{"formula": "Na2TlInBr4", "sg": "P2/m", "xc": "DFT (PBEsol)", "remark": "without LO-TO splitting", "maximum zone-center phonon frequency (no LO-TO splitting) [1/cm]": 150}